{"compound": "monoclinic Mg(IO3)2·4H2O", "space_group": "P21/c", "method": "r²SCAN+rVV10 shifted to the HSE06 gap", "onset of direct absorption at 1 per μm [eV]": 5.77, "calculated onset above band gap [eV]": 0.07, "onset of direct absorption at 10 per μm [eV]": 5.84, "direct absorption at 589 nm [per μm]": 0.00, "efficiency of an ideal solar cell 0.5 μm thick by direct absorption [%]": 0.0}